Simulation summary

| Formula | Space group | System | Theory | Remark | Result |
|---|---|---|---|---|---|
| dissociation of adsorbed Si2H6 into 2 adsorbed SiH3 on Cu(111) | - | - | harmonic transition-state theory on r2SCAN+rVV10//rev-vdW-DF2 | the same calculation in rev-vdW-DF2 missed its lab check on barriers; it probably has a faster way to split | log10 of the backward rate constant in s⁻¹ (300 °C, per site at unit coverages) 9.4; log10 of the reaction probability per collision from the gas (300 °C) 0.0 |
| orthorhombic hafnium(IV) oxide | Pca21 | Si at the Hf position, charge -1, spin 1/2, about C1 symmetry, nucleus: O with 1 Si at 1.68 Å and 2 Hf at 2.17 to 2.22 Å, 1.68 Å from the atom with the most spin | DFT-HSE06 | the electron may be partly the host's own; the sign means little, as η is near 1 | quadrupole coupling eQVzz/h of ¹⁷O 3.26 MHz; field-gradient asymmetry η 0.99 |
| F interstitial in an electrode/dielectric/electrode stack of amorphous HfO2 between Ti3AlC(001) | - | N = 7.2×10¹³ cm⁻², 1.7 Å from the electrode's outermost plane at interface 1 | DFT-PBEsol | one site in one model; the oxide holds a little charge at the Fermi level; only its sign was checked against measurements | shift of the electron barrier (positive if the effective work function rises) -0.01 eV |
| a-SiO2 (4.1 OH/nm²) | - | N atom (in a molecule with no bond to the surface; bonded to 2 H and C; accepting an H bond from O) of intact adsorbed (3-aminopropyl)triethoxysilane, surface coverage 0.69 nm⁻² | HSE06 ΔSCF on r2SCAN+rVV10 geometries | not checked against measurements; one small patch, and a learned potential made the glass; the surface is metastable, as it has a lower form | core-level N 1s binding-energy shift (relative to N bonded to 2 H and C in gaseous APTES) 0.54 eV |
| a Si dangling bond (backed by three O) near the interface of SiO2 on the polar faces of 4H-SiC | - | 4.6 Å into the amorphous SiO2 from interface 1, the Si face, (0001), of 4H-SiC against SiO2, total charge 0, reaction: Si-F + H2O → Si-OH + HF | HISS | one path at one site in one model; the bonds that change differ from those named; an end point may not be fully relaxed; not checked against measurements | energy of the initial state relative to the neutral passivated site alone and H2O in the gas -0.15 eV; energy of the transition state relative to the neutral passivated site alone and H2O in the gas 1.51 eV; energy of the final state relative to the neutral passivated site alone and H2O in the gas 0.26 eV |
| a-In-Ga-O (cation ratio In:Ga = 1:1) | - | O atom (bonded to 2 In and 1 Ga; 3.86 Å from the defect) at interstitial H (charge -1; as a hydroxyl; nearest metals Ga at 2.3 Å, In at 2.5 Å, In at 2.7 Å, In at 2.7 Å and In at 2.9 Å) | DFT-r2SCAN | not checked against measurements; a learned potential made the glass; metals trap two of the electrons, and in HSE06 such forms are almost never as stable as charge +1; without the cell's charged background, about 0.2 eV higher per unit of positive charge; with the core hole its sign may differ | initial-state O 1s binding-energy shift (relative to its element's mean in the defect-free film) -0.03 eV; initial-state O 1s binding-energy shift (relative to the same atom without the defect) -0.04 eV |
| a-In-Ga-O (cation ratio In:Ga = 1:5) | - | O atom (bonded to 3 Ga; 3.71 Å from the defect) at an O vacancy (charge 0; the missing O was bonded to 3 Ga; nearest metals Ga at 1.5 Å, Ga at 1.6 Å, Ga at 2.2 Å, Ga at 3.5 Å and Ga at 3.9 Å) | HSE06 on r2SCAN geometries | such values missed their lab check; a learned potential made the glass | quadrupole coupling C_Q of ¹⁷O 5.07 MHz |
| a single Si adatom on W(110) | - | - | transition-state theory on r2SCAN+rVV10 | this method missed its lab check on barriers | rate per path of hopping in the easiest direction (25 °C) 0.018 s⁻¹; rate per path of hopping in the easiest direction (100 °C) 15 s⁻¹; rate per path of hopping in the easiest direction (250 °C) 30000 s⁻¹; rate per path of hopping in the easiest direction (400 °C) 2.1e+06 s⁻¹ |
| tetragonal P42/nmc HfO2 co-doped with Sc on 3.12% of cation sites and F on 1.56% of anion sites | - | fully relaxed, single Hf31ScO63F SQS | HSE06 on r2SCAN+rVV10 geometries | the same calculation in r2SCAN+rVV10 missed its lab check | energy relative to the polar Pca21 phase 78.9 meV per formula unit |
| gaseous Cu(hfac)2(C2H4) | - | hfac: hexafluoroacetylacetonato | ωB97M-V//PBE0-D3(BJ) | - | ground-state spin multiplicity 2 |
| hexagonal intermetallic NbAu2 | P6/mmm | - | r2SCAN with spin–orbit coupling + Boltzmann transport | the same calculation in r2SCAN missed its lab check; the phonons aren't converged; the lattice has imaginary phonons at 295 K in one or more functionals | phonon-limited resistivity at 373 K (along a) 36.0 μΩ cm; phonon-limited resistivity at 373 K (along c) 22.9 μΩ cm; phonon-limited resistivity at 373 K (averaged over directions) 30.2 μΩ cm |
| amorphous In2O3 | - | mean spectrum of 8 random O atoms, melt-quench model no. 2, without defects, 1 eV smearing, energy calibration from the experimental ZnO peak position | r2SCAN with half a core hole | such values missed their lab check; a learned potential made the glass | onset of the O K-edge absorption (where the cross-section reaches 0.25 Mb) 531.16 eV; centroid of the O K-edge absorption (over 528 to 548 eV) 538.37 eV; peak energy of the O K-edge absorption (1st of 2 peaks) 533.6 eV; peak energy of the O K-edge absorption (2nd of 2 peaks) 537.7 eV |
| wurtzite beryllium monoxide | - | Sb at the Be position, BTE-RTA, T = 300 K, q = +1, n_def = 1e20 cm⁻³, carrier-phonon scattering not included | PBEsol (partly with r2SCAN force constants) + T-matrix and Boltzmann transport | the same calculation in r2SCAN missed its lab check on dopants that give free carriers; the defect's scattering is probably a little low | phonon frequency (below which 50% of the heat is carried) 10 THz; phonon mean free path (below which 50% of the heat is carried) 30 nm |
| a-In-Zn-O (cation ratio In:Zn = 1:2) | - | O atom (bonded to 1 In and 3 Zn; 3.30 Å from the defect) at an O vacancy (charge 0; the missing O was bonded to 2 In and 3 Zn; nearest metals Zn at 2.0 Å, In at 2.0 Å, Zn at 2.1 Å, In at 2.2 Å and Zn at 2.5 Å) | HSE06 on r2SCAN geometries | such values missed their lab check; a learned potential made the glass; it may ionize in a larger cell | quadrupole coupling C_Q of ¹⁷O 4.27 MHz |
| amorphous InGaZnO4 of low density (5.24 g/cm³) | - | Zn atom (bonded to 4 O; 3.79 Å from the defect) at an O vacancy holding one H (charge -1; as H on metal; the missing O was bonded to 1 In and 2 Zn; nearest metals In at 1.7 Å, Zn at 1.8 Å, Zn at 1.9 Å, Zn at 2.5 Å and Zn at 3.2 Å) | HSE06 on r2SCAN geometries | such values missed their lab check; a learned potential made the glass; metals trap two of the electrons, and in HSE06 such forms are almost never as stable as charge +1 | quadrupole coupling C_Q of ⁶⁷Zn -29.2 MHz |
| H_i defect in amorphous In-Ga-Zn oxide, cation ratio In:Ga:Zn = 5:1:3 | - | mean over samples | DFT-r2SCAN | a learned potential made the glass; the activation energy is too high, to judge by measurements | long-range migration barrier from the deepest site (charge +1) 1.45 eV |